Calculated properties

crystal; case; method; remark; IR intensity per cell summed over both in-plane directions [km/mol]
α-cristobalite SiO2(101) slab bearing 4.9 single silanols (≡Si-OH) per square nanometer of surface; band of the O-H stretch of hydrogen-bonded OH bonded to Hf and Si (one mode per cell) at the reacting site after the step O-HfCl3* + H2O2 → O-HfCl2(OOH)* + HCl (earlier: HfCl4 binds at O-H and loses Cl as HCl), 1.6 nm² surface cell; DFT-PBEsol; "not checked against measurements; the product may have lower forms; rough, from few k-points"; 550